wurtzite cadmium(II) sulfide, As atom occupying a S lattice site (AsS); HSE06 hybrid DFT (remark: a charge may not be stable; a further charge may be stable; not checked against measurements); highest thermodynamically stable charge state: 5 e
Si(001) with an overlayer of SiO<sub>2</sub>, O atom (bonded to 2 Si at 1.61 to 1.62 Å with an angle of 145°; 5.3 Å into the amorphous SiO2 from the interface) in a stack; HSE06 ΔSCF (remark: atoms' shifts narrowly missed their lab check; one small model of the interface); O 1s binding energy shift relative to the average inside the amorphous SiO<sub>2</sub>: 0.06 eV
gas-phase dissociation AlMe(SiMe3) → AlMe + SiMe3; PBE0-D3(BJ)//ωB97X-D3(BJ) (remark: not checked against measurements); energy required to break the bond at T = 0 K: 1.53 eV
gas-phase DI process e⁻ + GeCl<sub>3</sub>(NiPr<sub>2</sub>) → 2e⁻ + GeCl<sub>3</sub>⁺ + NiPr<sub>2</sub>; r²SCAN-D4//ωB97X-D3(BJ) (remark: not checked against measurements); thermochemical reaction threshold ΔE(0 K): 11.27 eV
titanium trialuminide [I4/mmm], Sn diffusion by exchange with a vacancy, substitutional on the Al site, paired with V_Al; PBEsol on r²SCAN geometries (remark: not checked against measurements; an upper bound; activation energies built on it missed their lab check); activation energy for migration within the (001) plane: 0.82 eV; upper bound on the 3D migration barrier: 1.48 eV; peak energy of the highest impurity–vacancy exchange step, measured from the most strongly bound impurity–vacancy pair: 0.67 eV
formation of HiPr-amd* and OH* from iPr-amd* and H<sub>2</sub>O* on the Cu(111) facet, HiPr-amd: N,N'-diisopropylacetamidine, iPr-amd: N,N'-diisopropylacetamidinate; harmonic transition-state theory on optB88-vdW//rev-vdW-DF2 (remark: the same calculation in rev-vdW-DF2 missed its lab check on barriers); 200 °C forward rate constant per site at unit coverages, log10(k/s⁻¹): 10.1; 300 °C forward rate constant per site at unit coverages, log10(k/s⁻¹): 10.2; 400 °C forward rate constant per site at unit coverages, log10(k/s⁻¹): 10.2; log10 of the reverse rate coefficient in s⁻¹ per surface site at 300 °C, for unit coverages of the reacting species: 9.9
elemental silicon [Fd-3m], relaxed shear on the (111) plane in the [11-2] direction at a fixed hydrostatic pressure of −2 GPa, stress and strain measured from equilibrium at that pressure; r2SCAN meta-GGA; normal strain ε<sub>n</sub> across the shear plane at γ = 1.4%: 0.0 %; normal strain ε<sub>n</sub> across the shear plane at γ = 3.5%: 0.0 %; normal strain ε<sub>n</sub> across the shear plane at γ = 7%: 0.1 %; normal strain ε<sub>n</sub> across the shear plane at γ = 10.5%: 0.2 %; normal strain ε<sub>n</sub> across the shear plane at γ = 14%: 0.2 %; normal strain ε<sub>n</sub> across the shear plane at γ = 17.5%: 0.2 %
InGaZnO<sub>4</sub> in the amorphous phase, O atom (bonded to 1 In, 1 Ga and 2 Zn; 2.53 Å from the defect) at interstitial H (charge -1; as H on metal; nearest metals Zn at 1.7 Å, In at 1.9 Å, Zn at 2.4 Å, In at 3.1 Å and Ga at 3.5 Å); r2SCAN meta-GGA (remark: such values missed their lab check; a learned potential made the glass; usually not the lowest form at this charge); ¹⁷O QCC (C_Q): 2.98 MHz; EFG asymmetry parameter η: 0.54
interstitial O in amorphous Ga-Zn oxide (Ga:Zn = 1:5), at a site where it rests at charge 0 as a peroxide ion, with O bonded to Zn at 1.90 Å, Zn at 1.97 Å, and O bonded to Zn at 2.07 Å, Zn at 2.08 Å; HSE06 hybrid DFT (remark: a learned potential made the glass; not checked against measurements, and a related check on crystals missed; the RPA puts such levels lower in energy; one site in one model); (2−/0) charge transition level below the CBM: 1.11 eV
Ta(NMe2)5 adsorbed on β-Si3N4(0001) with 6.0 F and 6.0 NH per nm², coverage 0.67 per nm², intact; RPBE-D3//r²SCAN+rVV10 (remark: not checked against measurements); ΔE<sub>ads</sub> (negative means binding): -0.66 eV
a parallel bilayer of WSi2N4 midway between AbBcBbA BcCaCcB and AbBcBbA CaAbAaC stacking, sites lettered from the bottom, anions in capitals, in an applied vertical field D/ε0, positive upward, atoms held fixed; rev-vdW-DF2 (remark: not checked against measurements); energy relative to AbBcBbA BcCaCcB stacking at 2 V/nm: 12.72 meV per unit cell
SiO<sub>2</sub>/4H-SiC (polar faces, model 3), Si atom (bonded to 3 O at 1.66 to 1.76 Å and 2 C at 2.02 to 2.12 Å; bonded to the added C; 1.2 Å into the amorphous SiO2 from the interface at the C face (000-1) of 4H-SiC) at interstitial C (charge 0; 0.4 Å into the amorphous SiO2 from the interface at the C face (000-1) of 4H-SiC) in a stack; PBEsol ΔSCF on HSE06 geometries (remark: atoms' shifts narrowly missed their lab check; one small model of the interface; a lower structure may be missing; the frozen core made Si's shifts 12% too large in test molecules; includes this model's interface dipole; not converged with the cell's size); Si 2p binding energy shift with respect to the average in the interior of defect-free 4H-SiC: 1.55 eV; Si 2p ΔBE (initial-state part, ref. mean BE inside 4H-SiC without the defect): 0.95 eV
reaction TiCpCl3(g) + 7/6 Si3H8(g) → TiSi2(s) + CpH(g) + 3/2 SiCl2(g) + 25/6 H2(g); r²SCAN+rVV10//rev-vdW-DF2 (remark: this method missed its lab check, putting depositions too far uphill); electronic energy of reaction: 3.07 eV; reaction Gibbs energy at 200 °C with all gaseous species at partial pressures of 1 bar: 0.39 eV; reaction Gibbs energy at 300 °C with all gaseous species at partial pressures of 1 bar: -0.11 eV; reaction Gibbs energy at 400 °C with all gaseous species at partial pressures of 1 bar: -0.62 eV
Sn-doped ZnO (P63mc, 2.08% of Zn sites substituted, 8.8×10²⁰ cm⁻³), periodic charge-neutral doping, pristine r2SCAN lattice constants, SOC not included; TASK on r²SCAN geometries (remark: not checked against measurements); calculated host bandgap before doping: 2.066 eV; calculated HOMO–LUMO gap of the doped supercell over the sampled k-points: 0.840 eV
BH<sub>2</sub>Cl adsorbed on the Ir (111) facet; detailed balance with unit sticking on rev-vdW-DF2 (remark: this method missed its lab check on binding energies); log10(k<sub>d</sub>/s⁻¹) for desorption at 200 °C: -4.9; log10(k<sub>d</sub>/s⁻¹) for desorption at 300 °C: -1.1; log10(k<sub>d</sub>/s⁻¹) for desorption at 400 °C: 1.5
rearranged form of bare monoclinic HfO2(001), recoil ejection of O from the surface, kick 25° from the outward normal at a random open azimuth to the O atom, which has 2 O-Hf bonds to the surface and is outermost, 1.06 nm² cell at 0 K, one trajectory after a recoil of 10.83 eV; r²SCAN molecular dynamics; sphere-integrated magnetic moment on the O after 5.72 fs: 0.00 μ_B; sphere-integrated magnetic moment on the O after 11.59 fs: 0.00 μ_B; sphere-integrated magnetic moment on the O after 20.64 fs: 0.95 μ_B; sphere-integrated magnetic moment on the O after 31.98 fs: 1.12 μ_B; sphere-integrated magnetic moment on the O after 45.75 fs: 1.29 μ_B; sphere-integrated magnetic moment on the O after 64.02 fs: 1.39 μ_B
CdPt<sub>5</sub>As [P4/mmm], r2SCAN lattice parameters and atomic positions; r²SCAN + spin-orbit coupling; average Fermi velocity: 5.30 ×10⁵ m/s
6-layer stack of H-MoTe2 in AbA BcB AbA BcB AbA BcB stacking, site order: bottom to top, uppercase = anion; r²SCAN+rVV10 (remark: not checked against measurements); interlayer E<sub>bind</sub> (per interface): 21.69 meV/Å^2; ΔV (top vacuum − bottom vacuum): -51.5 mV; vertical electric polarisation P_2D (upwards taken as positive): -0.456 pC/m
clean (001) surface of silicon with 2×1 periodicity, reaction SiH3CH3(g) → SiH2CH3* + H* (dissociative adsorption; SiH2CH3 goes to the Sn atom and H to the Si atom) at the two atoms of one dimer (bare Si and bare Sn), 2.36 nm² slab cell; HSE06-D3(BJ)//r²SCAN+rVV10 (remark: r2SCAN+rVV10 missed its lab check on barriers; the saddle covers only part of the step); energy barrier measured from the adsorbed state: 0.28 eV; ΔE<sub>TS</sub> with reactants at infinite separation as reference: -0.45 eV
alpha-quartz silicon(IV) oxide [P3<sub>2</sub>21], B–S defect pair (BSi–SO), charge -1, C1 symmetry, local vibrational mode: the 2nd highest of 2, in a phonon gap; r2SCAN meta-GGA (remark: may lie within the host's longitudinal optical band); mode kinetic energy fraction on the defect B: 0.53; fractional contribution of a nearby silicon atom to the kinetic energy of the mode (greater of 2 such contributions): 0.16; fractional contribution of a nearby silicon atom to the kinetic energy of the mode (lesser of 2 such contributions): 0.09; fractional contribution to the mode's kinetic energy from the larger contributor of 2 oxygen atoms 1.44 Å from the defect's boron: 0.04; mode kinetic energy fraction on O at 1.44 Å from the defect B atom (lower value of 2 such neighbors): 0.04; angle between the c axis and the displacement of the defect B atom: 73 °
BaTiO<sub>3</sub> perovskite, single-domain (111) film, -2% epitaxial strain, R3m phase, pseudocubic setting a ≤ b ≤ c, T = 0 K, fixed strain; DFT-LDA (remark: the same calculation in r2SCAN+rVV10 missed its lab check; seems to include a switch that may be irreversible; the cell is polar, so this may be a frozen ferroelectric's response; r2SCAN+rVV10 missed a lab check of how strain shifts anatase's soft mode); polarisation response to a 1 MV/cm field normal to the film, in the more polarisable sense: 48.50 μC cm⁻²; capacitive energy density at 1 MV/cm (E ⊥ film plane, softer bias direction): 3.60 J/cm³
gaseous TiF4, name: titanium tetrafluoride; ωB97M-V//ωB97X-D3(BJ); Ti-centred 3d character of the orbital holding the additional electron in the structurally relaxed anion: 73 %; F-centred 2p character of the orbital holding the additional electron in the structurally relaxed anion: 14 %; excess-electron orbital weight outside the occupied free-atom shells (relaxed anion): 10 %; RMS radius of the excess-electron orbital in the relaxed anion: 1.1 Å
alpha-gallium mononitride, Li atom occupying a Ga lattice site (LiGa), q = -2, without phonon-carrier scattering, orientational average; PBEsol (partly with r²SCAN force constants) + T-matrix and Boltzmann transport (remark: the same calculation in r2SCAN missed its lab check on dopants that give free carriers; the defect's scattering is probably a little low); n<sub>defect</sub> for a 10% reduction in κ<sub>L</sub> at 300 K: 9.2e+18 cm⁻³; n<sub>defect</sub> for a 50% reduction in κ<sub>L</sub> at 300 K: 1.4e+20 cm⁻³
gas-phase reaction SiBr3CH3 → SiBr2CH2 + HBr; CCSD(T)//PBE0-D3(BJ); reaction enthalpy at 298 K: 325.4 kJ mol⁻¹